First-principles data

TiCrAs in P-62m, (10-10) surface, 17.0 Å film | GGA-PBEsol | density of states within about 0.2 eV of the Fermi energy: 0.659 states/eV per atom | spin polarization near the Fermi level: -18.49 % | maximum spin magnetic moment on a single atom: 2.165 μB
Au2Ag3 in R-3m, (0001) facet, film 11.8 angstroms in thickness | r2SCAN+SOC | density of states within about 0.2 eV of the Fermi energy: 0.275 states/eV per atom
La2Zn5Sn in P21/m, Y substituting for La (15-fold site), 1 in 8 | r2SCAN+rVV10 | density of states within about 0.4 eV of the Fermi energy: 0.419 states/eV per atom
Ruddlesden-Popper Sr2TiO4 in I4/mmm, Co substituting for Ti, 1 in 5 | r²SCAN | cell parameter a: 3.864 Å | c-axis length: 12.58 Å | average distance from the impurity site to the 6 nearest atoms: 1.900 Å | relative change in mean atomic volume: -1.772 %
Rb2AgTaS4 in Fddd, (010) facet, film 6.8 angstroms in thickness | HSE06 | average nearest-neighbor distance: 2.549 Å | extent of the slab's atomic coordinates along the surface normal: 5.273 Å | minimum distance between any two atoms: 2.266 Å
TiNi3Al4 in I4/mmm, (100) facet, film 5.8 angstroms in thickness | HSEsol | electron work function: 4.59 eV
Ru2Si in C2/m, (001) facet, film 21.7 angstroms in thickness | WC (remark: doubtful: it includes the strain energy of another functional's geometry) | surface formation energy: 2.91 J/m²
Mg2Pd3Sb in P-3m1 | GGA-PBEsol | cell volume per atom: 16.4 Å³/atom
CuPtSb in F-43m, (110) surface, 6.4 Å film | HSE06 | density of states within about 0.2 eV of the Fermi energy: 0.289 states/eV per atom
La3PtTe2 in I4/mmm, (100) facet, film 6.7 angstroms in thickness | r²SCAN | electron work function: 2.92 eV
In4N2PAs in P3m1, substitutional Ge impurity at the P site, 1 of 4 replaced | HISS | density of states within about 0.4 eV of the Fermi energy: 0.103 states/eV per atom
InGaS2 in P2_1/m, (010) facet, film 5.5 angstroms in thickness | HISS | E_vac − E_VBM: 5.67 eV
FeCoZn in I4mm | HISS | computed bandgap: 0.00 eV
InAlS2 in C2/m, substitutional Cl impurity at the S site (2-fold site), 1 of 16 replaced | HISS | density of states within about 0.4 eV of the Fermi energy: 0.048 states/eV per atom
Cd5HgSSe5 in R3, neutral H interstitial, vs. pure elements, 24 atoms/cell | GGA-PBEsol | formation energy E_f: 1.40 eV
SnGe2 in Cm, substitutional Si impurity at the Sn site (next to 1 Ge and 3 Sn), 1 of 12 replaced | r²SCAN | cell parameter a: 15.66 Å | cell length b: 4.182 Å | c-axis length: 10.01 Å | average distance from the impurity site to the 4 nearest atoms: 2.543 Å | relative change in mean atomic volume: -1.576 %